Calculations on neutral Cu_Au in AuCuSn3 (P-1) (30-atom cell) with HSE yield an electronic DOS in a window of about ±0.4 eV centered on the Fermi energy of 0.367 states/eV per atom.

With GGA-PBEsol, we obtain for neutral V_Au in Ni2AuSn2 (P3m1) (30-atom cell) an electronic DOS in a window of about ±0.4 eV centered on the Fermi energy of 0.426 states/eV per atom.

With PBEsol+D3, we obtain for a Ga4AlN3P2(100) slab (C2) (7.7 Å film) (remark: doubtful: the cells may differ in a second way, such as a distortion that only some of them made, so their differences needn't come from the stated change) a calculated lowest direct bandgap of 0.899 eV.

Calculations on Ca_La in lanthanum iron garnet (La3Fe5O12) (1 in 12) with r2SCAN+rVV10 yield a net spin magnetic moment per cell of 99 μ_B and a largest atomic spin magnetic moment of 4.117 μ_B.

Calculations on Pb substituting for Au in CuAuO2 (I4122) (1 in 8) with r²SCAN yield an electronic DOS in a window of about ±0.4 eV centered on the Fermi energy of 0.437 states/eV per atom.

Calculations on the (100) surface of Ti3Sb (I4/mcm) (10.4 Å film) with GGA-PBEsol yield an electronic DOS in a window of about ±0.2 eV centered on the Fermi energy of 1.229 states/eV per atom.

Calculations on YbNi2As2 (Fmmm) with HSE yield an atomic volume of 16 Å³/atom.

Calculations on an In2BP3(100) slab (I-4m2) (7.5 Å film) with sX-LDA yield an ionization potential of 4.8 eV.

Calculations on Ti4Fe2As3 (Amm2) with PET-OMat-S (machine-learned potential) yield an atomic volume of 15 Å³/atom.

With r²SCAN, we obtain for a neutral Sr vacancy in SrAu3Ge (C2/m) (30-atom cell) (remark: doubtful: the average over energy may be far from the value at the Fermi level itself, and can even change the other way) an electronic DOS in a window of about ±0.4 eV centered on the Fermi energy of 0.305 states/eV per atom.

With HSE, we obtain for Nb5Pt4Cu (P4/mmm) (remark: doubtful) an electronic DOS in a window of about ±0.2 eV centered on the Fermi energy of 0.540 states/eV per atom.

With PET-OMAD-S (machine-learned potential), we obtain for Rb2KCu3AsP (R3m) a transverse sound velocity vt of the polycrystalline aggregate of 1.291 km/s and a Debye temperature from elastic constants of 147.7 K.

Calculations on neutral Al_Cu (site 2 of 4) in Ag2Cu2Al (P3m1) (40-atom cell, from the pure elements) with HSE (remark: doubtful: it includes the strain energy of another functional's geometry) yield a formation enthalpy of -0.2 eV.

With DFT-LDA, we obtain for a NpPd2Ge2(100) slab (I4/mmm) (8.2 Å film) a work function of 4.3 eV.

With PET-MAD-S 1.6 (machine-learned potential), we obtain for Mg2Cd3Se3Te2 (R3m) (remark: without LO-TO splitting) a highest phonon wavenumber at q = 0 (without LO–TO splitting) of 320 1/cm.

Calculations on neutral H_i in ScAgH4Cr2O10 (P-1) (36-atom cell) with r²SCAN yield a net spin magnetic moment per cell of 1 μ_B.